First-principles data

r²SCAN+rVV10 gives As(OEt)3 adsorbed on hydroxylated α-Al2O3(0001), with 15.3 bridging OH per nm² (coverage 0.73 per nm², intact) (remark: not checked against measurements) a binding energy to the surface (negative if bound) of -1.11 eV.
r²SCAN+rVV10 gives SiF$_{4}$/Si(111):CH$_{3}$, with each top-layer Si bonded to a single CH$_{3}$ (molecular adsorbate, areal density 0.87 nm⁻²) (remark: not checked against measurements) a binding energy to the surface (negative if bound) of -0.22 eV.
r²SCAN+rVV10 predicts that SiH$_{3}$(NiPr$_{2}$) on clean monoclinic HfO$_{2}$($\bar{1}$11) (molecular adsorbate, areal density 0.76 nm⁻²) (remark: not checked against measurements; at best metastable, as a reacted form is lower in r2SCAN+rVV10) has a binding energy to the surface (negative if bound) of -1.37 eV.
ωB97M-V//r²SCAN+rVV10 gives CH3 adsorbed on α-quartz SiO2(0001) with 9.7 geminal silanols per nm² (coverage 0.70 per nm², intact) (remark: the same calculation in r2SCAN+rVV10 missed its lab check) a binding energy to the surface (negative if bound) of -0.18 eV.
rev-vdW-DF2 predicts that trifluoroacetylacetone (enol) adsorbed on bare Ru(0001) (molecular adsorbate, areal density 0.99 nm⁻²) (remark: the same calculation in r2SCAN+rVV10 missed its lab check) has a binding energy to the surface (negative if bound) of -2.07 eV.
CCSD(T)-corrected RPA+rSE//r²SCAN+rVV10 gives acetic acid adsorbed on amorphous Si3N4 with 4.3 NH2 and 4.3 NH per nm² (coverage 0.86 per nm², intact) (remark: not checked against measurements; one small patch, and a learned potential made the glass; the surface is metastable, as it has a lower form) a binding energy to the surface (negative if bound) of -0.84 eV.
RPBE gives H$_{2}$S on O-precovered Mo(110) (half monolayer, threefold hollows, 2×1 periodicity) (molecular adsorbate, areal density 0.89 nm⁻²) (remark: not checked against measurements; at best metastable, as a reacted form is lower in r2SCAN+rVV10) a binding energy to the surface (negative if bound) of -0.16 eV.
rev-vdW-DF2 gives tricarbonyl(1,3-cyclohexadiene)ruthenium adsorbed on TiN(111), with a full layer of NH in the places of the next N (molecular adsorbate, areal density 1.08 nm⁻²) (remark: not checked against measurements; an idealized termination) a binding energy to the surface (negative if bound) of -0.55 eV.
rev-vdW-DF2 gives HfCp(NMe2)3 adsorbed on bare C54-TiSi2(001) (coverage 0.64 per nm², intact) (remark: not checked against measurements; partly dissociated, with a bond stretched by over 18%; the thin slab distorts; the surface is metastable, as it has a lower form) a binding energy to the surface (negative if bound) of -1.78 eV.
RPBE predicts that methanol adsorbed on clean Rh(111) (molecular adsorbate, areal density 1.01 nm⁻²) (remark: the same calculation in r2SCAN+rVV10 missed its lab check) has a binding energy to the surface (negative if bound) of -0.11 eV.